First-principles data

r2SCAN run on TiWAl [Cmcm] finished: total EPC strength λ = 0.565, electron mean free path λ (300 K) = 4.399 nm
r2SCAN run on CoGaGe [F4̄3m] finished: total EPC strength λ = 0.849, electron mean free path λ (300 K) = 3.704 nm
r2SCAN run on TiMoSi₄ [C2/m] finished: total EPC strength λ = 0.304, electron mean free path λ (300 K) = 10.11 nm
PBEsol run on HfTaAl [Ima2], lattice parameters set to HfTaGa values finished: total EPC strength λ = 0.361, electron mean free path λ (300 K) = 4.936 nm